Calculations on a free-standing 0.21 nm thick (110) film of cubic platinum dialuminide [Fm-3m, cubic] (thickness of 1 atomic plane) with PBEsol + non-self-consistent spin-orbit coupling on rescaled r2SCAN geometries yield a density of states at the Fermi level of 0.600 states/(eV atom).